We ran HSE06 on Ga2AlB2Sb5 [R3m] (remark: doubtful: the gap is so narrow that the bands may be inverted) and found that its orientationally averaged effective hole mass (harmonic average) is 0.143 mₑ. When AgZnAsO4 [I-4, #82] is calculated with HLE16 (remark: doubtful), the orientationally averaged effective hole mass (harmonic average) is 2.423 mₑ. When Ca4Ta2O9 [P63/m, #176] is calculated with r²SCAN, the orientationally averaged effective hole mass (harmonic average) is 2.994 mₑ. When SnPb3Cl8 [Cm, #8] is calculated with PBEsol, the orientationally averaged effective hole mass (harmonic average) is 2.069 mₑ, the G_VRH is 8.98 GPa, the Hill-averaged Young's modulus is 23.99 GPa, the frequency of the highest optical mode at Γ in the computed cell is 201.8 cm^-1, the ΔH_mix relative to PbCl2 (P21/m) and SnCl2 (P21/m) is 1.181 meV/atom and the VRH Poisson's ratio is 0.336. We ran LAK on Ga2AlPSb2 [Imm2, #44] and found that its orientationally averaged effective hole mass (harmonic average) is 0.176 mₑ. We ran r2SCAN+rVV10 on Pb3Ge2S2Se3 [R3m] and found that its orientationally averaged effective hole mass (harmonic average) is 0.150 mₑ. When Rb2Li2SiO4 [C2/m, #12] is calculated with SCAN, the orientationally averaged effective hole mass (harmonic average) is 2.057 mₑ. We ran vdW-DF3-opt2 on Sc2AlGaN4 [C2/m] and found that its orientationally averaged effective hole mass (harmonic average) is 0.609 mₑ. We ran optB88-vdW on YScGe2O7 [C2, #5] and found that its orientationally averaged effective hole mass (harmonic average) is 2.241 mₑ. We ran r²SCAN on AgGa2AsSe2 [I-4m2, #119] and found that its orientationally averaged effective hole mass (harmonic average) is 0.132 mₑ. We ran r²SCAN on ZnIn3PTe3Se [P1] and found that its orientationally averaged effective hole mass (harmonic average) is 0.238 mₑ, its frequency of the highest optical mode at Γ in the computed cell is 316.7 cm^-1 and its ΔH_mix relative to ZnIn3PTe4 (P1) and ZnIn3PSe4 (P1) is 4.861 meV/atom. We ran vdW-DF-cx+U on zirconium tungstate (ZrW2O8) [P-3m1, #164] (remark: doubtful) and found that its orientationally averaged effective hole mass (harmonic average) is 3.370 mₑ. We ran AM05 on Rb2Na2ThO4 [C2/m] (remark: doubtful) and found that its orientationally averaged effective hole mass (harmonic average) is 4.614 mₑ. When SrNiSeO6 [P312, #149] is calculated with HSE06 (remark: doubtful), the orientationally averaged effective hole mass (harmonic average) is 3.451 mₑ. We ran mBEEF on ordered CsSnCl2.5I0.5 [Amm2, #38] and found that its orientationally averaged effective hole mass (harmonic average) is 0.178 mₑ. We ran PBEsol on NaScAg2Cl6 [R3, #146] and found that its orientationally averaged effective hole mass (harmonic average) is 2.129 mₑ, its G_VRH is 8.17 GPa, its Hill-averaged Young's modulus is 22.69 GPa, its second-order elastic constant C11 is 47.49 GPa and its second-order elastic constant C12 is 31.08 GPa. When BaSr2Zr3O9 [P4/mmm, #123] is calculated with PBEsol (remark: doubtful), the orientationally averaged effective hole mass (harmonic average) is 1.301 mₑ. We ran rVV10 on CdGa2HfO6 [P-3m1] (remark: doubtful) and found that its orientationally averaged effective hole mass (harmonic average) is 2.091 mₑ. When ordered Mg0.25Zn0.75GeAs2 [P1, #1] is calculated with r²SCAN, the orientationally averaged effective hole mass (harmonic average) is 0.138 mₑ, the frequency of the highest optical mode at Γ in the computed cell is 316.1 cm^-1 and the ΔH_mix relative to ZnGeAs2 (Pna21) and MgGeAs2 (Pna21) is 6.390 meV/atom. When ZrHf2S2Se4 [C2, #5] is calculated with r2SCAN+rVV10, the orientationally averaged effective hole mass (harmonic average) is 0.606 mₑ. We ran r²SCAN on LaAlCl6 [Fm-3m, #225] (remark: doubtful) and found that its orientationally averaged effective hole mass (harmonic average) is 1.853 mₑ. When BeAg2TiO4 [I-42m, #121] is calculated with MGGAC (remark: doubtful), the orientationally averaged effective hole mass (harmonic average) is 2.361 mₑ. We ran r²SCAN on ordered CdS0.2Se0.8 [I-4, #82] and found that its orientationally averaged effective hole mass (harmonic average) is 0.255 mₑ. When Cs2Sr2BiAs [P4mm] is calculated with PBEsol+D3(BJ), the orientationally averaged effective hole mass (harmonic average) is 0.732 mₑ. We ran AK13 on ordered Cs1.5Rb0.5Se [P-4m2, #115] and found that its orientationally averaged effective hole mass (harmonic average) is 3.378 mₑ. We ran LDA on SrBi2S4 [Cmcm] (remark: doubtful) and found that its orientationally averaged effective hole mass (harmonic average) is 0.346 mₑ. When AcScSO6 [P312, #149] is calculated with optB88-vdW, the orientationally averaged effective hole mass (harmonic average) is 1.301 mₑ. We ran r²SCAN on Li2ZnGeTe4 [I-4, #82] and found that its orientationally averaged effective hole mass (harmonic average) is 0.356 mₑ. We ran TM on SrSiAs2 [I-42d, #122] and found that its orientationally averaged effective hole mass (harmonic average) is 0.276 mₑ. When CsZnAs [P63/mmc, #194] is calculated with WC, the orientationally averaged effective hole mass (harmonic average) is 0.075 mₑ. We ran LDA on ordered Cs0.75Li0.25Br [Pm-3m, #221] (remark: doubtful) and found that its orientationally averaged effective hole mass (harmonic average) is 1.204 mₑ. We ran SCAN on Ag2PbSiS2Se2 [Fmm2, #42] and found that its orientationally averaged effective hole mass (harmonic average) is 0.619 mₑ.